{"formula": "Ti5CuSb3", "sg": "P63/mcm", "case": "(0001) surface, ending in Ti2Cu over Ti3Sb3", "xc": "r2SCAN meta-GGA", "electron work function [eV]": 3.21}